Simulation summary

crystal & theory & remark & result \\
\hline
NdHg(100) contact to ThOTe(001) & r²SCAN+rVV10 with HSE06 band edges & this method failed a lab check: a barrier's change between two metals on one substrate; 4f levels left out & ΦBn -0.353 eV; ΦBp 0.895 eV \\
Fm-3m Ag(111) on P42/nmc HfO2(100), fit 4 & r²SCAN+rVV10 with HSE06 band edges & this method failed a lab check: a barrier's change between two metals on one substrate & ΦBn 2.74 eV; ΦBp 3.57 eV \\
interface between Hf0.6Nb0.4O2.2 and 4H-SiC & r²SCAN with hybrid band edges & a learned potential made the glass; this method failed a lab check: barrier for electrons & CBO (Hf0.6Nb0.4O2.2 relative to 4H-SiC) 0.154 eV \\
Fm-3m Pt(111) on P212121 ZnO2H2(010) & r²SCAN+rVV10 with HSE06 band edges & this method failed a lab check: a barrier's change between two metals on one substrate & ΦBn 1.90 eV; ΦBp 3.03 eV \\
NiAl(110)/HfO2(210) (polar orthorhombic hafnia type) interface & r²SCAN+rVV10 with HSE06 band edges & - & ΦBn 2.44 eV \\
Al(100) contact to BaAu2P4(111), lattice match 3 & r²SCAN+rVV10 with HSE06 band edges & this method failed a lab check: a barrier's change between two metals on one substrate & ΦBn 0.347 eV; ΦBp 0.420 eV \\
P63/mcm Zr5Si3(10-10) on F-43m HfPdSn(110) & r²SCAN+rVV10 with HSE06 band edges & this method failed a lab check: a barrier's change between two metals on one substrate & ΦBn 0.364 eV; ΦBp 0.217 eV \\
Pnma NiSi(011) on Pnma SrCaSn(100), fit 4 & r²SCAN+rVV10 with HSE06 band edges & this method failed a lab check: a barrier's change between two metals on one substrate & ΦBn 0.325 eV; ΦBp 0.294 eV \\
Pm-3n Nb3Te(110) on R-3m NaInSe2(01-12) & r²SCAN+rVV10 with HSE06 band edges & this method failed a lab check: a barrier's change between two metals on one substrate & ΦBn 0.400 eV; ΦBp 1.38 eV \\
Mo(110)/spinel-structured MgAl2O4(001) interface & r²SCAN+rVV10 with HSE06 band edges & - & ΦBn 2.83 eV \\
P4/mbm Nb3B2(100) on I222 Ag2BaSnS4(001) & r²SCAN+rVV10 with HSE06 band edges & this method failed a lab check: a barrier's change between two metals on one substrate & ΦBn 0.829 eV; ΦBp 0.492 eV \\
Na(110) contact to TiO2(101) (I41/amd) & r²SCAN+rVV10 with HSE06 band edges & this method failed a lab check: a barrier's change between two metals on one substrate & ΦBn -0.00212 eV; ΦBp 3.59 eV \\
PtGa2 on BeTe(110) & r²SCAN with HSE06 band edges & this method failed a lab check: a barrier's change between two contacts on one III–V crystal; this method failed a lab check: a barrier's change between two nitrides or other such compounds on Si or Ge & ΦBn 1.69 eV; ΦBp 0.717 eV \\
TaN(10-10) (P-6m2) contact to orthorhombic perovskite BaTiO3(100) & r²SCAN+rVV10 with HSE06 band edges & this method failed a lab check: a barrier's change between two metals on one substrate & ΦBn 0.743 eV; ΦBp 2.77 eV \\
Ag(111) contact to Sn2S3(101), lattice match 2 & r²SCAN+rVV10 with HSE06 band edges & this method failed a lab check: a barrier's change between two metals on one substrate & ΦBn 0.310 eV; ΦBp 0.914 eV \\
Fm-3m Co2FeSi(111) on I-42m Ag2BaGeS4(100) & r²SCAN+rVV10 with HSE06 band edges & this method failed a lab check: a barrier's change between two metals on one substrate & ΦBn 1.08 eV; ΦBp 0.543 eV \\